According to PBEsol+SOC, NpPd2Si2 (space group I4/mmm) (+3.6% biaxial strain in the (110) plane) (remark: not the ground state) has a total magnetic moment per atom of 0.7 μ_B/atom.
According to PBEsol, cubic ZrPdAuIn (space group F4̄3m, No. 216) has a ΔEf of -0.6 eV atom⁻¹.